G0W0@r2SCAN (with r2SCAN's spin-orbit coupling added) gives rhombohedral ordered MgTe$_{0.5}$Se$_{0.5}$ (R3m) a calculated E$_g$^dir (G0W0+SOC) of 3.28 eV and a calculated minimum direct gap minus fundamental gap from G0W0 with spin-orbit coupling of 0.00 eV.

G0W0@r2SCAN (with r2SCAN's spin-orbit coupling added) predicts that spinel magnesium scandium selenide has a calculated E$_g$^dir (G0W0+SOC) of 2.57 eV and a calculated minimum direct gap minus fundamental gap from G0W0 with spin-orbit coupling of 0.00 eV.

G0W0@r2SCAN (with r2SCAN's spin-orbit coupling added) predicts that wurtzite MgSe (P63mc) has a calculated E$_g$^dir (G0W0+SOC) of 4.47 eV and a calculated minimum direct gap minus fundamental gap from G0W0 with spin-orbit coupling of 0.00 eV.

G0W0@r2SCAN (with r2SCAN's spin-orbit coupling added) gives monoclinic TaBiBa$_2$O$_6$ (C2/m) a calculated E$_g$^dir (G0W0+SOC) of 3.33 eV and a calculated minimum direct gap minus fundamental gap from G0W0 with spin-orbit coupling of 0.06 eV.

G0W0@r2SCAN (with r2SCAN's spin-orbit coupling added) gives wurtzite magnesium telluride a calculated E$_g$^dir (G0W0+SOC) of 4.08 eV and a calculated minimum direct gap minus fundamental gap from G0W0 with spin-orbit coupling of 0.00 eV.

G0W0@r2SCAN (with r2SCAN's spin-orbit coupling added) gives monoclinic hafnium(IV) oxide a calculated E$_g$^dir (G0W0+SOC) of 6.28 eV and a calculated minimum direct gap minus fundamental gap from G0W0 with spin-orbit coupling of 0.07 eV.

G0W0@r2SCAN (with r2SCAN's spin-orbit coupling added) predicts that MgZnTeSe (R3m) has a calculated E$_g$^dir (G0W0+SOC) of 2.77 eV and a calculated minimum direct gap minus fundamental gap from G0W0 with spin-orbit coupling of 0.00 eV.

G0W0@r2SCAN (with r2SCAN's spin-orbit coupling added) gives Zr(SO4)2 (Pnma) a calculated E$_g$^dir (G0W0+SOC) of 6.71 eV and a calculated minimum direct gap minus fundamental gap from G0W0 with spin-orbit coupling of 0.01 eV.

G0W0@r2SCAN (with r2SCAN's spin-orbit coupling added) predicts that monoclinic BeGeSbP (Cc) has a calculated E$_g$^dir (G0W0+SOC) of 1.25 eV and a calculated minimum direct gap minus fundamental gap from G0W0 with spin-orbit coupling of 0.40 eV.

G0W0@r2SCAN (with r2SCAN's spin-orbit coupling added) gives monoclinic Bi$_2$Sr$_2$O$_5$ (P2$_1$/m) a calculated E$_g$^dir (G0W0+SOC) of 3.99 eV and a calculated minimum direct gap minus fundamental gap from G0W0 with spin-orbit coupling of 0.06 eV.

G0W0@r2SCAN (with r2SCAN's spin-orbit coupling added) gives CsLaZnTe3 (Cmcm) a calculated E$_g$^dir (G0W0+SOC) of 2.55 eV and a calculated minimum direct gap minus fundamental gap from G0W0 with spin-orbit coupling of 0.00 eV.

G0W0@r2SCAN (with r2SCAN's spin-orbit coupling added) predicts that rhombohedral LuTlS$_2$ (R-3m) has a calculated E$_g$^dir (G0W0+SOC) of 3.43 eV and a calculated minimum direct gap minus fundamental gap from G0W0 with spin-orbit coupling of 1.53 eV.

G0W0@r2SCAN (with r2SCAN's spin-orbit coupling added) predicts that tetragonal GaZn$_2$NaSe$_4$ (I-42m) has a calculated E$_g$^dir (G0W0+SOC) of 2.72 eV and a calculated minimum direct gap minus fundamental gap from G0W0 with spin-orbit coupling of 0.00 eV.

G0W0@r2SCAN (with r2SCAN's spin-orbit coupling added) gives CdAs2 (I4122) a calculated E$_g$^dir (G0W0+SOC) of 1.54 eV and a calculated minimum direct gap minus fundamental gap from G0W0 with spin-orbit coupling of 0.60 eV.

G0W0@r2SCAN gives apatite pentacalcium fluoride triphosphate a calculated E$_g$^dir (G0W0+SOC) of 8.97 eV and a calculated minimum direct gap minus fundamental gap from G0W0 with spin-orbit coupling of 0.05 eV.

G0W0@r2SCAN (with r2SCAN's spin-orbit coupling added) gives aluminium antimonide (AlSb) a calculated E$_g$^dir (G0W0+SOC) of 2.24 eV and a calculated minimum direct gap minus fundamental gap from G0W0 with spin-orbit coupling of 0.42 eV.